DFT results

Within r²SCAN, a neutral missing O atom in Fe<sub>2</sub>Ba<sub>2</sub>OS<sub>2</sub>F<sub>2</sub> (space group I4/mmm) (36-atom supercell) is found to have a density of states within about 0.4 eV of the Fermi energy of 0.132 states/eV per atom, a spin polarization P close to the Fermi level of -99.09 %, a net spin magnetisation per cell of 30 μB and a maximum local spin moment of 3.396 μB.
intermetallic Pt<sub>12</sub>HfIn<sub>7</sub> (space group P-6m2) (short dopant–dopant distance) was studied in optB88-vdW, where its density of states within about 0.4 eV of the Fermi energy equals 0.268 states/eV per atom.
The (001) surface of CoPt2 (space group I41/amd) (11.4 Å film) was studied in r²SCAN+rVV10, where its workfunction equals 5.24 eV.
Within rSCAN, a two-dimensional (2D) nanosheet of silicon diselenide (space group P-4m2) (2 ML) is found to have a m<sub>e</sub>* of 0.25 m₀.
Within GGA-PBEsol, a (311)-oriented surface of thorium disulfide (space group Fm-3m) (slab thickness = 11.9 Å) is found to have an electron affinity χ of 3.32 eV.
Within GGA-PBEsol, Si-site As (site 2 of 2) in CaSi<sub>3</sub> (calcium silicide) (space group I4/mmm) (site fraction 1/48) is found to have a substitution energy E<sub>sub</sub> of -0.24 eV.
Within LDA, a (010)-oriented surface of Ga<sub>2</sub>InPSb<sub>2</sub> (space group Cm) (slab thickness = 6.4 Å) is found to have a valence band maximum below the vacuum level of 4.89 eV.
Neutral antisite Mg on the Cu sublattice (14-fold site) in intermetallic Mg<sub>5</sub>RhCu<sub>4</sub> (space group P4/mmm) (40-atom supercell) was studied in vdW-DF2, where its density of states within about 0.4 eV of the Fermi energy equals 0.318 states/eV per atom.
Within r²SCAN, NiAs-type AlP (space group P63/mmc) is found to have a ΔE<sub>f</sub> of -0.44 eV atom⁻¹. When AlP (F-43m) is measured, the formation enthalpy is -164.5 kJ/mol, or -0.8525 eV/atom (298 K, relative to white phosphorus).
Within GGA-PBEsol, NbW<sub>2</sub>AlN<sub>4</sub> (niobium tungsten aluminum nitride) (space group P3m1) is found to have a lowest Γ-point phonon frequency excluding acoustic modes (imaginary reported as negative) of 32.57 cm-1.
S-site Sb in SnTaS<sub>2</sub>Se<sub>2</sub> (space group P-3m1) (site fraction 1/8) was studied in r²SCAN+D3(BJ), where its density of states within about 0.4 eV of the Fermi energy equals 0.357 states/eV per atom.
Within PET-OMat-S (machine-learned potential), intermetallic RuZn<sub>3</sub>Cd<sub>3</sub> (space group C2/m) is found to have a modulus of rigidity (Hill average) of 38.19 GPa, an E<sub>VRH</sub> of 100.0 GPa, a maximum zone-centre vibrational frequency of the computational cell of 216.2 cm-1, a mixing enthalpy with respect to Fm-3m RuZn<sub>6</sub> and Fm-3m RuCd<sub>6</sub> of 70.02 meV atom⁻¹, an isotropic Poisson ratio (VRH) of 0.310 and a polycrystalline longitudinal sound velocity of 4.118 km s⁻¹.